Computed values

SiMe3(NMe2) adsorbed on α-quartz SiO2(10-10) with 7.6 vicinal silanols per nm² (coverage 0.76 per nm², reacted: SiC5H16N (with H from the surface, unbound)) was studied in HSE06-D3//r2SCAN+rVV10 (remark: the same calculation in r2SCAN+rVV10 missed its lab check; other products may be lower), where its E_ads for reactive adsorption from the gas phase (negative if exothermic) equals -1.00 eV.
GeH4 adsorbed on bare wurtzite ZnO(10-10) (coverage 0.75 per nm², reacted: split into GeH3 (on O) and H (on Zn), 1 Ge-H bond opened) was studied in ωB97M-V//r2SCAN+rVV10 (remark: not checked against measurements; other products may be lower), where its E_ads for reactive adsorption from the gas phase (negative if exothermic) equals -0.97 eV.
HBr adsorbed on GaAs(110), with one OH on each top Ga and one H on each top As (coverage 0.74 per nm², reacted: split into Br (on Ga) and H (on O), 1 Br-H bond opened) was studied in HSE06-D3//r2SCAN+rVV10 (remark: not checked against measurements; the surface is metastable, as it has a lower form; other products may be lower), where its E_ads for reactive adsorption from the gas phase (negative if exothermic) equals -1.32 eV.
Within HSE06-D3//r2SCAN+rVV10, AlMe2(OiPr) adsorbed on bare β-Ga2O3(010) (coverage 0.73 per nm², reacted: split into AlC4H10O (on Ga and O) and CH3 (on Ga), 1 Al-C bond opened) (remark: not checked against measurements; counts from the monomer, though the vapour can be largely dimers; the surface is metastable, as it has a lower form; other products may be lower) is found to have an E_ads for reactive adsorption from the gas phase (negative if exothermic) of -6.56 eV.
XeF2 on clean GaN(10-10) (coverage 1.01 per nm², reacted: split into Xe (unbound) and 2 × F (on Ga), 2 Xe-F bonds opened) was studied in ωB97M-V//r2SCAN+rVV10 (remark: not checked against measurements; other products may be lower), where its E_ads for reactive adsorption from the gas phase (negative if exothermic) equals -5.33 eV.